First-principles data

the reaction in which aqueous F⁻ cleaves the Si-H bond of Si(OH)F2-H (3 additional explicit water molecules, 1 M etchant, associative mechanism) was studied in DLPNO-CCSD(T)/CBS//B3LYP-D4 plus ωB97M-V/SMD solvation (remark: this method missed its lab check), where its ΔG‡ at 25 °C (maximum rise in G from the reactants or any prior minimum) equals 110.9 kJ/mol and its per-bond log10 TST rate (rate in s⁻¹) for 1 M etchant at T = 25 °C equals -6.6.

Within PBE0-D3(BJ)/SMD//B3LYP-D4, the aqueous oxidation of the Si-Ge bond of SiH2(OH)-Ge(GeH3)3 (a cluster model of SiGe) by peracetic acid (3 further explicit waters, etchant at 1 mol/L, multistep oxidation) (remark: this method missed its lab check; ωB97M-V's barriers for Ge and SiGe are far above those from measured etch rates) is found to have a ΔG‡ at 25 °C (maximum rise in G from the reactants or any prior minimum) of 63.1 kJ/mol and a per-bond log10 TST rate (rate in s⁻¹) for 1 M etchant at T = 25 °C of 1.7.

hydrolytic cleavage of the silicon–oxygen bond of the SiO2 model compound Si(OH)F2-OSi(OH)3 facilitated by aqueous H3PO4 (3 additional explicit water molecules, 1 M etchant, associative mechanism) was studied in ωB97M-V/C-PCM//B3LYP-D4 (remark: this method missed its lab check), where its ΔG‡ at 25 °C (maximum rise in G from the reactants or any prior minimum) equals 67.3 kJ/mol and its per-bond log10 TST rate (rate in s⁻¹) for 1 M etchant at T = 25 °C equals 1.0.

Within ωB97M-V/SMD//B3LYP-D4, the aqueous cleavage of the Si-P bond of SiH2(OH)-PH2 (a cluster model of phosphorus-doped silicon) by HF (extra explicit waters: 3, etchant: 1 M, mechanism: associative, path: alternative to the lowest found) (remark: this method missed its lab check) is found to have a ΔG‡ at 25 °C (maximum rise in G from the reactants or any prior minimum) of 59.8 kJ/mol.